First-principles data

amorphous Al2O3/bixbyite In2O3(001) heterostructure containing a near-interface W_In center with extra H, 0.9 Å away from interface 1, within the bixbyite In2O3 / HSE06 hybrid DFT (remark: one site in one model; one charge is only metastable; the passivant doesn't stay bonded at the defect; its depth differs with its charge; this method missed its lab check) / transition level above valence band of bixbyite In2O3 (+3/+2) 3.97 eV / transition level above valence band of bixbyite In2O3 (+3/+1) 3.38 eV / transition level above valence band of bixbyite In2O3 (+2/+1) 2.78 eV